Simulation summary

titanium disulphide (space group P-3m1) was studied in r2SCAN, where its net magnetic moment equals 0.00 μB per atom.
Within r2SCAN, Ni₂GeP₅ (space group C2/m) is found to have a net magnetic moment of 0.00 μB per atom.
KHg₂Sn₂ (space group I4/mmm) was studied in PBE, where its net magnetic moment equals 0.00 μB per atom.
Within r2SCAN, Ca₄Ni₇Ge₆ (space group Im-3m) is found to have a net magnetic moment of 0.00 μB per atom.